Calculated properties

[BEEF-vdW] pyrite-type magnesium peroxide, Ru dopant on a Mg site, 1 out of 8: substitution energy = 4.39 eV
[GAM] GaRhMg2 [P6_3/mmc], Si dopant on a Ga site, 1 out of 8 (remark: doubtful: it includes the strain energy of another functional's geometry): substitution energy = -0.09 eV
[rev-vdW-DF2] GaIn2P3 [P2_1], Al dopant on a Ga site, 1 out of 4 (remark: doubtful: it includes the strain energy of another functional's geometry): substitution energy = -0.55 eV
[HSE06] potassium orthostannate (K4SnO4) [P-1], Ca dopant on a K site (site 4 of 4), 1 out of 16: substitution energy = -0.75 eV
[optPBE-vdW] fergusonite yttrium niobate, Na dopant on a Nb site, 1 out of 4: substitution energy = 11.95 eV
[MACE-MPA-0 (machine-learned potential)] Ni2ZrSi2 [I4/mmm], Zn dopant on a Ni site, 1 out of 10: substitution energy = 1.23 eV
[PET-MAD-S 1.6 (machine-learned potential)] Pt3Hf2Mg2 [R3m], Cd dopant on a Mg site (13-fold site), 1 out of 8: substitution energy = 0.70 eV
[r²SCAN+rVV10] cubic elpasolite InKCs2Cl6, Cd dopant on an In site, 1 out of 4: substitution energy = 2.80 eV
[HSE06] Pd4La2As3Te [C222], Pb dopant on an As site (5-fold site), 1 out of 9: substitution energy = 0.99 eV
[PET-OMat-S (machine-learned potential)] C14 Co2Nb, Ni dopant on a Co site (site 1 of 2), 1 out of 24: substitution energy = 0.00 eV
[r2SCAN] silver metaborate (AgBO2) [C2/m], Si dopant on a B site, 1 out of 8: substitution energy = 1.10 eV
[r²SCAN+rVV10] hexagonal GST-147, Mn dopant on a Ge site, 1 out of 4: substitution energy = -0.98 eV
[PET-OMat-S (machine-learned potential)] ordered Sn0.25Ge0.5625Si0.1875 [P1], P dopant on a Ge site (site 7 of 9), 1 out of 18: substitution energy = 0.06 eV
[PET-MAD-S 1.6 (machine-learned potential)] Al3Ti10Sb3 [P-62m], Sn dopant on a Sb site, 1 out of 6: substitution energy = 0.64 eV
[PBEsol] scheelite-type YVO4 [I41/a], Au substituting for V, 1 in 4: substitution energy = 11.92 eV
[r2SCAN] Cd3SnTe4 [I-42m], Al substituting for Sn, 1 in 4: substitution energy = -0.16 eV
[r2SCAN] Al2Ni4TiSc [P4/mmm], Cd dopant on an Al site (14-fold site), 1 out of 8: substitution energy = 1.21 eV
[PBEsol] zinc-blende ZnS, Pb dopant on a Zn site, 1 out of 16: substitution energy = 1.92 eV
[HSE06] ordered GeSb2Se1.5Te2.5 [Cm], As dopant on a Se site (next to 3 Sb), 1 out of 9 (remark: doubtful: it includes the strain energy of another functional's geometry): substitution energy = 0.62 eV
[r2SCAN] LaSc3Zn4 [P4/mmm], Mg substituting for Sc (site 2 of 3), 1 in 12: substitution energy = 0.26 eV
[SCAN] AlAuTi [I4mm], Pb dopant on an Al site, 1 out of 9 (remark: doubtful: it includes the strain energy of another functional's geometry): substitution energy = 1.99 eV
[HSE06] SrCa2ZnN [Pmmm], Na substituting for Sr, 1 in 6: substitution energy = 0.97 eV
[r2SCAN] Zn2MgO3 [C222_1], Ca dopant on a Mg site, 1 out of 8: substitution energy = -0.04 eV
[optB88-vdW] tetragonal perovskite barium titanate, Lu dopant on a Ba site, 1 out of 8 (remark: doubtful: it includes the strain energy of another functional's geometry): substitution energy = 0.64 eV